{"compound": "Si1−xGex (x = 0.625)/Ge1−xSnx (x = 0.0625) interface grown on Si0.375Ge0.625(110)", "method": "HSE06+SOC", "electron barrier from the first layer into the second [eV]": -0.107, "hole barrier from the first layer into the second [eV]": -0.527, "calculated first layer's gap [eV]": 0.958, "calculated second layer's gap [eV]": 0.325}
{"compound": "CdSe1−xTex (x = 0.375)/ZnxMg1−xTe (x = 0.3125) interface grown on MgSe0.4375Te0.5625(001)", "method": "HSE06+SOC", "electron barrier from the first layer into the second [eV]": 1.264, "hole barrier from the first layer into the second [eV]": 0.138, "calculated first layer's gap [eV]": 1.128, "calculated second layer's gap [eV]": 2.530}
{"compound": "aluminum arsenide/GaAs1−xSbx (x = 0.25) interface grown on In0.75Al0.25P(001)", "method": "HSE06+SOC", "electron barrier from the first layer into the second [eV]": -0.198, "hole barrier from the first layer into the second [eV]": -0.781, "calculated first layer's gap [eV]": 1.809, "calculated second layer's gap [eV]": 0.831}
{"compound": "AlAs1−xPx (x = 0.125)/GaP1−xSbx (x = 0.25) interface grown on GaAs(110)", "method": "HSE06+SOC", "electron barrier from the first layer into the second [eV]": 0.246, "hole barrier from the first layer into the second [eV]": -0.705, "calculated first layer's gap [eV]": 1.987, "calculated second layer's gap [eV]": 1.527}